First-principles data

1. interstitial Li near the interface of amorphous Al2O3 on amorphous InGaZn4O7, 1.3 Å into the amorphous Al2O3 from interface 1, bonded to 4 O at charge +1: HSE (remark: one site in one model; shallow levels aren't counted) stable charge state across the a-InGaZn4O7 band gap 1 e